DFT results

InAlS2Se (Cmc21, #36) was studied in r2SCAN+D3(BJ), where its hole mass (harmonic mean over directions) equals 0.839 m_e.

IrSbP (P21/c, #14) was studied in DFT (r2SCAN), where its hole mass (harmonic mean over directions) equals 0.321 m_e.

MgAs3P (Pc, #7) was studied in DFT (r2SCAN), where its hole mass (harmonic mean over directions) equals 0.309 m_e, its median energy of the optical transitions equals 4.069 eV and its energy of mixing from MgP4 and MgAs4 in the P21/c structure equals 22.32 meV/atom.

In3Al2PAs4 (Imm2) was studied in DFT (PBEsol), where its hole mass (harmonic mean over directions) equals 0.109 m_e, its shear modulus (Hill average) equals 31.96 GPa, its Young's modulus (Hill average) equals 82.27 GPa, its Poisson's ratio (Hill average) equals 0.287 and its Vickers hardness (empirical estimate) equals 4.827 GPa.

Na4GaI5 (C2/m, #12) was studied in DFT (PBEsol), where its hole mass (harmonic mean over directions) equals 0.998 m_e, its shear modulus (Hill average) equals 8.96 GPa, its Young's modulus (Hill average) equals 23.01 GPa, its Poisson's ratio (Hill average) equals 0.285 and its longitudinal speed of sound in a polycrystal equals 2.729 km/s.

KMg3CdP3 (Pmm2) was studied in DFT (PBEsol) (remark: doubtful), where its hole mass (harmonic mean over directions) equals 0.571 m_e.

Within hybrid DFT (HSE06), an atomically thin sheet of LiCrBr4 (P2/m, #10) (3-layer-thick film) is found to have a hole mass (harmonic mean over directions) of 0.861 m_e and a largest spin moment on one atom of 3.040 μB.

Within DFT (PBEsol), YGa4ScN6 (C2/m, #12) is found to have a hole mass (harmonic mean over directions) of 0.410 m_e.